Simulation summary

At the AM05 level, a (100)-oriented surface of SrRhZn (P4/nmm) (film thickness 9.0 Å) shows a work function φ of 2.24 eV.